First-principles data

Within vdW-DF2, trigonal WMo2S2Te4 [P3m1, #156] is found to have an enthalpy of formation of -0.3 eV/atom.

Within BLYP, Ge5S2SeTe2 [R-3m] (remark: doubtful: it includes the strain energy of another functional's geometry) is found to have an enthalpy of formation of -0.1 eV/atom.

tetragonal Co2PtFe4 [I4mm, #107] was studied in SevenNet-l3i5 (machine-learned potential), where its enthalpy of formation equals -0.1 eV/atom.

Mn5P3 [I4/mcm] was studied in r²SCAN, where its enthalpy of formation equals -0.5 eV/atom.

Co2Pt2Ni3 [R3m] was studied in GGA-PBEsol, where its enthalpy of formation equals 0.0 eV/atom.

rhombohedral MgLuPd4In2 [R-3m, #166] was studied in GGA-PBEsol, where its enthalpy of formation equals -0.7 eV/atom.

tetragonal NiRuCu6 [P4/mmm, #123] was studied in GGA-PBEsol, where its enthalpy of formation equals 0.2 eV/atom.

In2AlP2As [P3m1] was studied in DFT-LDA, where its enthalpy of formation equals -0.3 eV/atom.

orthorhombic InSeCl (indium selenochloride) [Pmmn, #59] was studied in DFT-LDA (remark: doubtful: it includes the strain energy of another functional's geometry), where its enthalpy of formation equals -0.8 eV/atom.

rhombohedral B13C2 was studied in PET-MAD-S 1.6 (machine-learned potential), where its enthalpy of formation equals -0.1 eV/atom.

Within r²SCAN, Ti2Fe [Fd-3m] (remark: doubtful: it includes the strain energy of another functional's geometry) is found to have an enthalpy of formation of -0.1 eV/atom.

Within OFR2, Au5In [P-62m] is found to have an enthalpy of formation of -0.1 eV/atom.

Within r²SCAN+SOC, BaSrCdLaTe4 [Imma] (Imma order with 50% unlike pairs) (remark: doubtful: it includes the strain energy of another functional's geometry) is found to have an enthalpy of formation of -1.5 eV/atom.

tetragonal ordered Pd2AgZn0.5Cd0.5 [P4/mmm, #123] was studied in PET-MAD-S 1.6 (machine-learned potential), where its enthalpy of formation equals -0.3 eV/atom.

Within HSE, trigonal NaCaSbCl6 [P312, #149] is found to have an enthalpy of formation of -1.7 eV/atom.

trigonal VTiMoS6 [P3m1, #156] was studied in r²SCAN+rVV10, where its enthalpy of formation equals -1.2 eV/atom.

monoclinic In6PAs2Sb3 [Cm, #8] was studied in DFT-LDA (remark: doubtful: it includes the strain energy of another functional's geometry), where its enthalpy of formation equals -0.1 eV/atom.

Within r²SCAN, tetragonal BeMg3S4 [I-42m, #121] is found to have an enthalpy of formation of -1.5 eV/atom.

Within r²SCAN, orthorhombic Hf2TiCrN4 [Imma, #74] is found to have an enthalpy of formation of -1.6 eV/atom.

Within r²SCAN, tetragonal Ba2PdHg3Ga4 [P-4m2, #115] is found to have an enthalpy of formation of -0.5 eV/atom.

Within GGA-PBEsol, SrMgYTaO6 [F-43m] is found to have an enthalpy of formation of -3.0 eV/atom.

Within SCAN+rVV10, hexagonal YTiZr6 [P-6m2, #187] (remark: doubtful: it includes the strain energy of another functional's geometry) is found to have an enthalpy of formation of 0.1 eV/atom.

PtIrNi2Al4 [Pmm2] was studied in BLYP, where its enthalpy of formation equals -0.8 eV/atom.

Within MACE-MPA-0 (machine-learned potential), monoclinic ordered AlP0.625As0.375 [Pm, #6] is found to have an enthalpy of formation of -0.6 eV/atom.

orthorhombic Sn3SiO [Cmcm, #63] was studied in MACE-MPA-0 (machine-learned potential) (remark: doubtful: it relaxed to a cell whose proportions differ from the given one's by over 8%), where its enthalpy of formation equals -0.2 eV/atom.

monoclinic ZrNbSn2Te8 [Pm, #6] was studied in MS0 (remark: doubtful: it includes the strain energy of another functional's geometry), where its enthalpy of formation equals -0.3 eV/atom.

hexagonal Mg3La3Pt2Ag [P-62m, #189] was studied in PET-OMat-S (machine-learned potential), where its enthalpy of formation equals -0.7 eV/atom.

Within WC, rhombohedral TlScF6 [R-3, #148] (remark: doubtful: it includes the strain energy of another functional's geometry) is found to have an enthalpy of formation of -2.8 eV/atom.

Li2BaSiSTeSe2 [Cm] was studied in r²SCAN, where its enthalpy of formation equals -1.4 eV/atom.

hexagonal WTa3Se8 [P-6m2, #187] was studied in HSE (remark: doubtful: it includes the strain energy of another functional's geometry), where its enthalpy of formation equals -0.8 eV/atom.

Within GGA-PBEsol, trigonal TiNbNi2Zn2 [P-3m1, #164] is found to have an enthalpy of formation of -0.3 eV/atom.

Within MACE-MPA-0 (machine-learned potential), cubic Mg6NAsBi2 [Fm-3m, #225] is found to have an enthalpy of formation of -0.4 eV/atom.